Calculated properties

[r2SCAN+rVV10] Sr₂AuAs₂ (space group C2/m): Drude plasma frequency = 1.30 eV, rms Fermi velocity ⟨v_F²⟩^(1/2) = 6.25 ×10⁵ m/s, figure of merit ρ_0λ = 186 ×10⁻¹⁶ Ω m², minimum plasma frequency = 0.52 eV, largest intraband plasma frequency = 1.83 eV, product of bulk resistivity and mean free path (ρ_0λ) along the optimal axis = 99.9 ×10⁻¹⁶ Ω m²
[r²SCAN] LaEuAu₂ (space group P2₁/m): Drude plasma frequency = 2.43 eV, rms Fermi velocity ⟨v_F²⟩^(1/2) = 2.77 ×10⁵ m/s, figure of merit ρ_0λ = 25.3 ×10⁻¹⁶ Ω m², minimum plasma frequency = 2.33 eV, largest intraband plasma frequency = 2.56 eV, product of bulk resistivity and mean free path (ρ_0λ) along the optimal axis = 22.4 ×10⁻¹⁶ Ω m²
[r2SCAN+rVV10] V₃(P₂S₆)₂ (space group C2): Drude plasma frequency = 0.36 eV, rms Fermi velocity ⟨v_F²⟩^(1/2) = 0.64 ×10⁵ m/s, figure of merit ρ_0λ = 262 ×10⁻¹⁶ Ω m², minimum plasma frequency = 0.26 eV, largest intraband plasma frequency = 0.44 eV, product of bulk resistivity and mean free path (ρ_0λ) along the optimal axis = 196 ×10⁻¹⁶ Ω m²
[r²SCAN] NdPd₂Si₂ (space group I4/mmm): Drude plasma frequency = 5.55 eV, rms Fermi velocity ⟨v_F²⟩^(1/2) = 7.08 ×10⁵ m/s, figure of merit ρ_0λ = 11.6 ×10⁻¹⁶ Ω m², minimum plasma frequency = 4.79 eV, largest intraband plasma frequency = 6.83 eV, product of bulk resistivity and mean free path (ρ_0λ) along the optimal axis = 8.05 ×10⁻¹⁶ Ω m²
[r²SCAN] Pr₂Zn₁₇ (space group P6₃/mmc): Drude plasma frequency = 3.87 eV, rms Fermi velocity ⟨v_F²⟩^(1/2) = 6.39 ×10⁵ m/s, figure of merit ρ_0λ = 22.5 ×10⁻¹⁶ Ω m², minimum plasma frequency = 3.79 eV, largest intraband plasma frequency = 4.04 eV, product of bulk resistivity and mean free path (ρ_0λ) along the optimal axis = 20.8 ×10⁻¹⁶ Ω m²
[r²SCAN] Mg14NiGa (space group Amm2): Drude plasma frequency = 4.90 eV, rms Fermi velocity ⟨v_F²⟩^(1/2) = 7.30 ×10⁵ m/s, figure of merit ρ_0λ = 16.0 ×10⁻¹⁶ Ω m², minimum plasma frequency = 4.82 eV, largest intraband plasma frequency = 4.95 eV, product of bulk resistivity and mean free path (ρ_0λ) along the optimal axis = 15.6 ×10⁻¹⁶ Ω m²
[r²SCAN] La₂Cu₂Al (space group P4/mbm): Drude plasma frequency = 3.27 eV, rms Fermi velocity ⟨v_F²⟩^(1/2) = 3.71 ×10⁵ m/s, figure of merit ρ_0λ = 17.9 ×10⁻¹⁶ Ω m², minimum plasma frequency = 3.01 eV, largest intraband plasma frequency = 3.74 eV, product of bulk resistivity and mean free path (ρ_0λ) along the optimal axis = 13.4 ×10⁻¹⁶ Ω m²
[r²SCAN] La₃Zn₃Al (space group C2/m): Drude plasma frequency = 1.94 eV, rms Fermi velocity ⟨v_F²⟩^(1/2) = 2.31 ×10⁵ m/s, figure of merit ρ_0λ = 33.1 ×10⁻¹⁶ Ω m², minimum plasma frequency = 1.80 eV, largest intraband plasma frequency = 2.04 eV, product of bulk resistivity and mean free path (ρ_0λ) along the optimal axis = 30.0 ×10⁻¹⁶ Ω m²
[r²SCAN] Ba₂Ag₃AlGe₄ (space group P4̄m2): Drude plasma frequency = 4.08 eV, rms Fermi velocity ⟨v_F²⟩^(1/2) = 6.45 ×10⁵ m/s, figure of merit ρ_0λ = 21.0 ×10⁻¹⁶ Ω m², minimum plasma frequency = 2.18 eV, largest intraband plasma frequency = 4.76 eV, product of bulk resistivity and mean free path (ρ_0λ) along the optimal axis = 16.2 ×10⁻¹⁶ Ω m²
[r²SCAN] Ca₆Rh₂Sn (space group Immm): Drude plasma frequency = 1.92 eV, rms Fermi velocity ⟨v_F²⟩^(1/2) = 3.19 ×10⁵ m/s, figure of merit ρ_0λ = 49.1 ×10⁻¹⁶ Ω m², minimum plasma frequency = 1.23 eV, largest intraband plasma frequency = 2.59 eV, product of bulk resistivity and mean free path (ρ_0λ) along the optimal axis = 31.7 ×10⁻¹⁶ Ω m²
[r²SCAN] La₃Rh₇Ir₂ (space group R3̄m): Drude plasma frequency = 3.27 eV, rms Fermi velocity ⟨v_F²⟩^(1/2) = 2.69 ×10⁵ m/s, figure of merit ρ_0λ = 13.6 ×10⁻¹⁶ Ω m², minimum plasma frequency = 2.96 eV, largest intraband plasma frequency = 3.41 eV, product of bulk resistivity and mean free path (ρ_0λ) along the optimal axis = 12.8 ×10⁻¹⁶ Ω m²
[r²SCAN] Mo₂Cr₃C₂ (space group C2/m): Drude plasma frequency = 3.52 eV, rms Fermi velocity ⟨v_F²⟩^(1/2) = 2.88 ×10⁵ m/s, figure of merit ρ_0λ = 12.3 ×10⁻¹⁶ Ω m², minimum plasma frequency = 2.90 eV, largest intraband plasma frequency = 3.93 eV, product of bulk resistivity and mean free path (ρ_0λ) along the optimal axis = 10.1 ×10⁻¹⁶ Ω m²
[r²SCAN] ScZr₂TiCo₂ (space group Ibam): Drude plasma frequency = 3.26 eV, rms Fermi velocity ⟨v_F²⟩^(1/2) = 2.83 ×10⁵ m/s, figure of merit ρ_0λ = 14.0 ×10⁻¹⁶ Ω m², minimum plasma frequency = 3.06 eV, largest intraband plasma frequency = 3.45 eV, product of bulk resistivity and mean free path (ρ_0λ) along the optimal axis = 12.5 ×10⁻¹⁶ Ω m²
[r²SCAN] InCrSeF₂ (space group P4/mmm): Drude plasma frequency = 5.26 eV, rms Fermi velocity ⟨v_F²⟩^(1/2) = 8.14 ×10⁵ m/s, figure of merit ρ_0λ = 16.4 ×10⁻¹⁶ Ω m², minimum plasma frequency = 2.93 eV, largest intraband plasma frequency = 6.10 eV, product of bulk resistivity and mean free path (ρ_0λ) along the optimal axis = 12.6 ×10⁻¹⁶ Ω m²
[r²SCAN] YCuGa2 (space group Cmcm): Drude plasma frequency = 5.43 eV, rms Fermi velocity ⟨v_F²⟩^(1/2) = 6.83 ×10⁵ m/s, figure of merit ρ_0λ = 12.0 ×10⁻¹⁶ Ω m², minimum plasma frequency = 4.78 eV, largest intraband plasma frequency = 5.77 eV, product of bulk resistivity and mean free path (ρ_0λ) along the optimal axis = 10.4 ×10⁻¹⁶ Ω m²
[r²SCAN] ScPdAg2 (space group Pmmn): Drude plasma frequency = 4.67 eV, rms Fermi velocity ⟨v_F²⟩^(1/2) = 5.88 ×10⁵ m/s, figure of merit ρ_0λ = 14.5 ×10⁻¹⁶ Ω m², minimum plasma frequency = 3.90 eV, largest intraband plasma frequency = 5.13 eV, product of bulk resistivity and mean free path (ρ_0λ) along the optimal axis = 12.1 ×10⁻¹⁶ Ω m²
[r²SCAN] LaAu₉In₂ (space group R3̄m): Drude plasma frequency = 4.06 eV, rms Fermi velocity ⟨v_F²⟩^(1/2) = 5.58 ×10⁵ m/s, figure of merit ρ_0λ = 18.2 ×10⁻¹⁶ Ω m², minimum plasma frequency = 3.93 eV, largest intraband plasma frequency = 4.31 eV, product of bulk resistivity and mean free path (ρ_0λ) along the optimal axis = 16.0 ×10⁻¹⁶ Ω m²
[r²SCAN] La₂RuRhB₂N₂ (space group P4̄m2): Drude plasma frequency = 4.09 eV, rms Fermi velocity ⟨v_F²⟩^(1/2) = 5.40 ×10⁵ m/s, figure of merit ρ_0λ = 16.7 ×10⁻¹⁶ Ω m², minimum plasma frequency = 2.36 eV, largest intraband plasma frequency = 4.73 eV, product of bulk resistivity and mean free path (ρ_0λ) along the optimal axis = 12.5 ×10⁻¹⁶ Ω m²
[r²SCAN] Ti₄RuBi₂ (space group I4/mcm): Drude plasma frequency = 1.45 eV, rms Fermi velocity ⟨v_F²⟩^(1/2) = 1.89 ×10⁵ m/s, figure of merit ρ_0λ = 46.5 ×10⁻¹⁶ Ω m², minimum plasma frequency = 0.94 eV, largest intraband plasma frequency = 2.13 eV, product of bulk resistivity and mean free path (ρ_0λ) along the optimal axis = 21.6 ×10⁻¹⁶ Ω m²
[r2SCAN+rVV10] LaInBi₂ (space group P4/mmm): Drude plasma frequency = 4.51 eV, rms Fermi velocity ⟨v_F²⟩^(1/2) = 6.84 ×10⁵ m/s, figure of merit ρ_0λ = 18.2 ×10⁻¹⁶ Ω m², minimum plasma frequency = 3.95 eV, largest intraband plasma frequency = 5.45 eV, product of bulk resistivity and mean free path (ρ_0λ) along the optimal axis = 12.2 ×10⁻¹⁶ Ω m²
[r²SCAN] MnPdAu (space group Cm): Drude plasma frequency = 4.74 eV, rms Fermi velocity ⟨v_F²⟩^(1/2) = 6.73 ×10⁵ m/s, figure of merit ρ_0λ = 15.4 ×10⁻¹⁶ Ω m², minimum plasma frequency = 3.50 eV, largest intraband plasma frequency = 5.85 eV, product of bulk resistivity and mean free path (ρ_0λ) along the optimal axis = 10.1 ×10⁻¹⁶ Ω m²
[r²SCAN] YZrFe₆B₄ (space group Pmmm): Drude plasma frequency = 4.19 eV, rms Fermi velocity ⟨v_F²⟩^(1/2) = 3.90 ×10⁵ m/s, figure of merit ρ_0λ = 12.8 ×10⁻¹⁶ Ω m², minimum plasma frequency = 3.05 eV, largest intraband plasma frequency = 5.83 eV, product of bulk resistivity and mean free path (ρ_0λ) along the optimal axis = 7.97 ×10⁻¹⁶ Ω m²
[r²SCAN] MgCoRh2C (space group P4/mmm): Drude plasma frequency = 2.43 eV, rms Fermi velocity ⟨v_F²⟩^(1/2) = 2.75 ×10⁵ m/s, figure of merit ρ_0λ = 24.1 ×10⁻¹⁶ Ω m², minimum plasma frequency = 2.08 eV, largest intraband plasma frequency = 3.00 eV, product of bulk resistivity and mean free path (ρ_0λ) along the optimal axis = 17.2 ×10⁻¹⁶ Ω m²
[r²SCAN] ordered Ba₀.₅Ca₀.₅Ga₂ (space group Imm2): Drude plasma frequency = 2.49 eV, rms Fermi velocity ⟨v_F²⟩^(1/2) = 5.63 ×10⁵ m/s, figure of merit ρ_0λ = 47.8 ×10⁻¹⁶ Ω m², minimum plasma frequency = 2.21 eV, largest intraband plasma frequency = 2.96 eV, product of bulk resistivity and mean free path (ρ_0λ) along the optimal axis = 35.9 ×10⁻¹⁶ Ω m²